DFT (r2SCAN) run on boron diffusion along the (001) Σ5 twist boundary in fcc Ir (remark: this method missed its lab check) finished: interstitial B migration energy along [1̄30] = 1.81 eV
RPBE run on B diffusion along the coincidence interface of Ru(0001) with Ta-terminated WC-type TaN(0001), near-coincidence 16:13 cell, rotated through 13.9°, TaN layer under 2.2% and 2.2% in-plane strain (remark: the same calculation in r2SCAN missed its lab check; an idealized interface) finished: interstitial B migration energy along [21̄1̄0] = 2.55 eV, interstitial B migration energy along [011̄0] = 2.55 eV